[DFT-r2SCAN] InCuSn₂ in P4/mmm: ΔH_f = 0.31 eV per atom
[PET-OMAD-S (machine-learned potential)] Ga₆PAs₅ in C222: ΔH_f = -0.32 eV per atom
[r²SCAN+D3(BJ)] Ag₂AsOF₅ in Imm2 (remark: doubtful: it includes the strain energy of another functional's geometry): ΔH_f = -1.59 eV per atom
[SevenNet-0 (machine-learned potential)] ZrBi₂O₅ in Cmc2₁: ΔH_f = -1.97 eV per atom
[DFT-r2SCAN] Pb₂Se₃S in R3̄m: ΔH_f = -0.11 eV per atom
[optB88-vdW] SrHgIn2Ge in I4mm (remark: doubtful: it includes the strain energy of another functional's geometry): ΔH_f = -0.27 eV per atom
[DFT-PBEsol] GaIrSc in P6̄m2: ΔH_f = -0.79 eV per atom
[OFR2] PbLi₂GeS₄ in I4̄2m: ΔH_f = -0.90 eV per atom
[DFT (LDA)] SrPd2P2 in I4/mmm: ΔH_f = -0.93 eV per atom
[r²SCAN+rVV10] Ba₂PbO₄ (barium orthoplumbate) in Pbam: ΔH_f = -2.22 eV per atom
[PET-MAD-S 1.6 (machine-learned potential)] Zn₃MgSe₂STe in Pm: ΔH_f = -0.96 eV per atom
[MACE-MPA-0 (machine-learned potential)] HfSc₂ZnO₆ in R3̄: ΔH_f = -3.15 eV per atom
[WC] CaO₂ (calcium peroxide) in Cmcm: ΔH_f = -2.00 eV per atom; vs experiment: CaO2 (I4/mmm): formation enthalpy -652.7 kJ/mol (298 K)
[r²SCAN+D3(BJ)-ATM] OsBa₂O₆ in P3̄m1 (remark: doubtful: it includes the strain energy of another functional's geometry): ΔH_f = -2.16 eV per atom
[DFT-HSE06] GaAlInAs₂Sb in Cm: ΔH_f = -0.34 eV per atom
[rMS-RPBEl] ZnLuIn in P6̄2m: ΔH_f = -0.41 eV per atom
[LAK] Mo4Ir3Pt in Fmm2 (remark: doubtful: it includes the strain energy of another functional's geometry): ΔH_f = -0.34 eV per atom
[PBEsol+D3] wurtz-stannite copper zinc silicon sulfide: ΔH_f = -0.62 eV per atom
[DFT-PBEsol] BiCsSeTe in R3m: ΔH_f = -0.69 eV per atom
[rSCAN] A15 GaNb₃: ΔH_f = -0.24 eV per atom
[PET-MAD-S 1.6 (machine-learned potential)] Zn₂RhBa in R3m: ΔH_f = -0.39 eV per atom
[DFT-HSE06] ZnBi2F8 in C2/m: ΔH_f = -2.45 eV per atom
[r²SCAN+D4] Zn₃BeSeTe₃ in Amm2: ΔH_f = -0.59 eV per atom
[DFT (LDA)] NbMoS₂Se₂ in P6̄m2 (remark: doubtful: it includes the strain energy of another functional's geometry): ΔH_f = -0.95 eV per atom
[r²SCAN+D3(BJ)+SOC] VMo₂TiSi₄ in Pmm2 (remark: doubtful: it includes the strain energy of another functional's geometry): ΔH_f = -0.34 eV per atom
[LAK] CoRuZrSi₂ in I4̄m2: ΔH_f = -0.70 eV per atom
[BEEF-vdW] Ni₂IrRu₃ in P3m1: ΔH_f = 0.05 eV per atom
[r²SCAN+rVV10] NiSe₆I₂ in P1̄: ΔH_f = -0.16 eV per atom
[PBEsol+D3(BJ)] NaH2I in P21/m: ΔH_f = -0.88 eV per atom
[r²SCAN+rVV10] SnTi₄MgC₂ in P6̄m2: ΔH_f = -0.72 eV per atom
[optB88-vdW] TiAu4 in I4/m: ΔH_f = -0.32 eV per atom
[r²SCAN+D3(BJ)-ATM] Al4N3P in P-43m: ΔH_f = -1.12 eV per atom